When Pb incorporated on the Hf sublattice in monoclinic HfO2 (total magnetic moment 1 μB for q = +1 and 0 μB for q = 0) is calculated with DD-r2SCAN (remark: from an extrapolated curve; such values missed their lab check), the relaxation energy (charge +1, from the geometry of charge 0) is 1.15 eV and the Huang Rhys factor (charge +1, from the geometry of charge 0) is 37.